DFT results

compound; symmetry; case; theory; remark; top zone-centre optical mode [cm^-1]
SnPb5S6; No. 162; -; DFT (PBEsol); without LO-TO splitting; 238
MoFe3Si2; No. 123; under uniaxial strain of +0.8% in the [001] direction; r2SCAN meta-GGA; without LO-TO splitting; 463